Computed values

As3SbSe3Te3 (space group Pm) by LDA -> enthalpy of formation -0.06 eV per atom
BaO9Sn3Sr2 (space group P4/mmm) by LDA -> enthalpy of formation -2.62 eV per atom
CHfN3Ti3 (space group R3m) by PET-OMat-S (machine-learned potential) -> enthalpy of formation -1.56 eV per atom
zinc-blende AlAs by PBE+D3 -> enthalpy of formation -0.48 eV per atom [observed: formation enthalpy -27.8 kcal/mol (298 K)]
NiAg (space group P-6m2) by r²SCAN -> enthalpy of formation 0.35 eV per atom
ordered W0.25Mo0.75S2 (space group Imm2) by vdW-DF-cx (remark: doubtful: it includes the strain energy of another functional's geometry) -> enthalpy of formation -1.14 eV per atom
TbMn4Co5Ge4 (space group I4/mcm) by GGA-PBE -> enthalpy of formation -0.19 eV per atom
CGeHf2 (space group Imm2) by LDA (remark: doubtful: it includes the strain energy of another functional's geometry) -> enthalpy of formation -0.21 eV per atom
Co2IrSi6 (space group P-3m1) by MACE-MPA-0 (machine-learned potential) -> enthalpy of formation -0.48 eV per atom
cubic O3SrV, FM state by GGA-PBE -> enthalpy of formation -2.74 eV per atom
orthorhombic SiS2 (space group Ibam) by PBE+D3 (remark: doubtful: it includes the strain energy of another functional's geometry) -> enthalpy of formation -0.74 eV per atom [observed: formation enthalpy -250.6 kJ/mol (298 K)]
AgLiO (space group P6_3/mmc) by GGA-PBE -> enthalpy of formation -0.78 eV per atom
Pb4SeTe5Zn2 (space group Pm) by GGA-PBE -> enthalpy of formation -0.36 eV per atom
B2GaMn2 (space group Cmmm) by SevenNet-l3i5 (machine-learned potential) -> enthalpy of formation -0.40 eV per atom
HfMoO4 (space group P2_1) by r²SCAN -> enthalpy of formation -2.85 eV per atom
CrHfN3Zr (space group I4mm) by WC (remark: doubtful: it includes the strain energy of another functional's geometry) -> enthalpy of formation -1.43 eV per atom